Computed values

Calculations on the reaction Ti(N(CH3)2)2Cl2* + H* → Ti(N(CH3)2)Cl2* + HN(CH3)2* on Si-terminated C54-TiSi2(111) precovered with 13.9 H per nm² (A = 1.36 nm²) with optB88-vdW//rev-vdW-DF2 (remark: the same calculation in rev-vdW-DF2 missed its lab check on clean surfaces' barriers; the surface itself rearranges; the layer rearranges into a higher form than its reference, and a lower one may exist; may include a further rebuilding of the surface; the barrier may be too low, as DFT didn't follow the whole path; DFT didn't follow the whole path) yield an activation energy Ea (reference: reactants adsorbed separately) of 1.63 eV.
Calculations on Ga on Si's site at the Si core of the Lomer edge dislocation in SiC (space group F-43m) (Burgers vector 1/2⟨110⟩, line along ⟨110⟩, glide plane (001), core structure: 5/7 ring, one defect per 12.3 Å of line) with HSE06 on r²SCAN geometries (remark: the same calculation in r2SCAN missed its lab check in Si; the crystal between the cell's cores is strongly sheared) yield a dislocation binding energy for a Fermi level 0.34 eV above the valence band maximum, positive if attractive of 0.92 eV and a dislocation binding energy for a Fermi level 2.18 eV above the valence band maximum, positive if attractive of 0.79 eV.